Calculated properties

Mo2TiS3Se3 (P3m1), on the lattice of Hf2TiS3Se3 by r2SCAN+rVV10 -> lowest optical phonon at the zone centre (negative if imaginary) -85.72 cm⁻¹
HfTi2Sb (#123) by optB88-vdW -> lowest optical phonon at the zone centre (negative if imaginary) 110.9 cm⁻¹
Mn3LiS4F2 (#164) by PBEsol+SOC -> density of states within about 0.2 eV of the Fermi level 0.383 states/eV per atom, largest spin moment on one atom 4.144 μB, largest orbital moment on one atom, in size 0.002 μB
AlGaNAs (#160), at the lattice parameters of GaAlNP by DFT-r2SCAN -> density of states within about 0.2 eV of the Fermi level 0.095 states/eV per atom
ZnCd4Se5 (#119) by N12 -> mean electron effective mass 0.07 m_e
CuMn3Au8 (#12) by SevenNet-0 (machine-learned potential) -> volume 16.6 Å³/atom
AlIn3P2Sb2 (#25) by vdW-DF-C09 -> volume 28.8 Å³/atom
Al3In2N5 (#166), +2% [11-20] uniaxial strain by DFT-r2SCAN -> energy relative to the unstrained cell 4.296 meV/atom, uniaxial stress, positive in tension 6.976 GPa